First-principles data

According to PBEsol on r2SCAN geometries, vacancy-assisted Mn migration in trimolybdenum silicide in Pm3̄n, No. 223 (occupying the Mo lattice site, associated with a missing Mo atom) (remark: not checked against measurements) has a vacancy–solute binding energy, positive for attraction of -0.18 eV.
According to r2SCAN meta-GGA, vacancy-assisted Ag migration in niobium mononitride in P6̄m2, No. 187 (occupying the N lattice site, associated with a missing N atom) (remark: not checked against measurements; the host rearranges differently round the pair and the lone vacancy) has a vacancy–solute binding energy, positive for attraction of 0.76 eV.
According to PBEsol on r2SCAN geometries, vacancy-assisted K migration in dititanium nitride in P4₂/mnm, No. 136 (occupying the Ti lattice site, associated with a missing Ti atom) (remark: not checked against measurements; the host rearranges differently round the pair and the lone vacancy) has a vacancy–solute binding energy, positive for attraction of 1.62 eV.
According to RPBE on r2SCAN geometries, Re migration by the vacancy mechanism in Ni2Al3 in P-3m1 (on Ni's site, paired with a vacancy of Ni) (remark: not checked against measurements) has a vacancy–solute binding energy, positive for attraction of 0.26 eV.
According to r2SCAN meta-GGA, vacancy-assisted K migration in zirconium mononitride in Fm3̄m, No. 225 (occupying the Zr lattice site, associated with a missing Zr atom) (remark: not checked against measurements) has a vacancy–solute binding energy, positive for attraction of 0.01 eV.
At the r2SCAN meta-GGA level, vacancy-assisted Ru migration in Mo₃Al in Pm3̄n, No. 223 (occupying the Mo lattice site, associated with a missing Mo atom) (remark: not checked against measurements) shows a vacancy–solute binding energy, positive for attraction of 0.36 eV.
According to PBEsol on r2SCAN geometries, vacancy-assisted Mo migration in purple gold in Fm3̄m, No. 225 (occupying the Al lattice site, associated with a missing Al atom) (remark: not checked against measurements; may not be converged with the cell's size; a moment differs between the k-meshes) has a vacancy–solute binding energy, positive for attraction of 1.21 eV.
At the RPBE on r2SCAN geometries level, vacancy-assisted Y migration in trinickel silicide in Pm3̄m, No. 221 (occupying the Ni lattice site, associated with a missing Ni atom) (remark: not checked against measurements) shows a vacancy–solute binding energy, positive for attraction of 1.32 eV.